Computed values

AlTa in P21/m, no. 11 was studied in r2SCAN, where its mean Ta-site bond distance (CN = 12) equals 2.894 Å.

Within TASK, MoGe2 in P6222 (remark: doubtful: the gap is so narrow that the bands may be crossed or inverted) is found to have a calculated minimum direct band gap of 0.435 eV.